Computed values

Crystal; Case; Theory; Remark; avg. Cl bond length (Cl CN = 3, positive polar face) [Å]; Mean Bader charge qB of μ_3-Cl at the surface on the positive side of the polarization [e]; avg. O bond length (O CN = 4, positive polar face) [Å]; Mean Bader charge qB of μ_4-O at the surface on the positive side of the polarization [e]
(0001)-cut slab of B4 (wurtzite, P63mc) ZnO with 6 cationic layers and vacuum on both sides; 2×2 cell, with 2 × (Cl⁻ added on the positive face and H⁺ added on the negative face) per 36 Å² cell; r²SCAN+rVV10; not checked against measurements; 2.49; -0.62; 1.98; -1.26